crystal & symmetry & case & functional & remark & result \\
\hline
α-elemental tin & Fd-3m, No. 227 & substitutional iron dopant, 6.25% Fe & HSE06 hybrid DFT & doubtful & spin polarization near the Fermi level 16.42 % \\
(11-20) Ni$_2$CuAl$_2$ surface & P3m1, No. 156 & 4.0 Å film & r2SCAN meta-GGA & - & vacuum work function 4.60 eV \\
Fe2TlS2 & I4/mmm & - & vdW-DF-cx & - & electronic density of states near the Fermi level (within about 0.2 eV) 0.301 states/eV per atom \\
ScPdSi & P-6m2 & (11-20) surface, 10.6 Å film & r2SCAN meta-GGA & doubtful: the cells may differ in a second way, such as a distortion that only some of them made, so their differences needn't come from the stated change & minimum interatomic distance 2.410 Å \\
Pd$_9$Al$_2$Bi & P4/mmm, No. 123 & - & r²SCAN+SOC & - & electronic density of states near the Fermi level (within about 0.4 eV) 0.548 states/eV per atom \\
Fe$_3$Ge & Pm-3m, No. 221 & nickel substitutional on iron, 1 in 24 & optPBE-vdW & doubtful: it includes the strain energy of another functional's geometry & substitution energy -0.14 eV \\
Pt$_{13}$Ni$_3$ & Amm2, No. 38 & neutral platinum vacancy (site 6 of 7), 32-atom cell, Ni-rich & DFT (PBEsol) & - & E$_{form}$ 1.39 eV \\
CaScPt2Al & I-4m2 & neutral Al vacancy, 45-atom cell & r2SCAN meta-GGA & - & average outward movement of the atoms coordinating the defect site 0.031 Å; maximum host-atom displacement 0.248 Å \\
YbPdCu$_4$ & F-43m, No. 216 & platinum substitutional on copper, 1 in 16 & HSE06 hybrid DFT & - & electronic density of states near the Fermi level (within about 0.4 eV) 0.287 states/eV per atom \\
YCuAl & P31m, No. 157 & indium substitutional on aluminum, 1 in 9 & r2SCAN meta-GGA & - & electronic density of states near the Fermi level (within about 0.4 eV) 0.534 states/eV per atom \\
HfTeSe$_4$ & P2/m, No. 10 & - & HSE06+D3(BJ) & - & electron effective mass 0.19 m₀ \\
ZrRh6Ga & P4/mmm & - & OFR2 & - & electronic density of states near the Fermi level (within about 0.4 eV) 0.888 states/eV per atom \\